{"compound": "wolframite indium niobate", "system": "bands: hse06, direction: fastest, kelvin: 300, field: 300, length: 50, height: 0.6", "method": "ensemble Monte Carlo (on r²SCAN's valleys corrected by HSE06, with an input set by hand)", "remark": "with an input chosen by hand, with couplings borrowed from higher states", "peak drift velocity vp of electrons [10⁷ cm/s]": 1.26, "applied field needed to bring electrons to 90% of their highest drift velocity [kV/cm]": 1100, "electron drift velocity reduction from E_peak to 2E_peak [%]": 20, "electron drift velocity at 300 kV/cm [10⁷ cm/s]": 0.64, "average carrier energy for electrons under a 300 kV/cm applied field [eV]": 0.055, "average electron velocity over the first 50 nm at 300 kV/cm [10⁷ cm/s]": 0.63}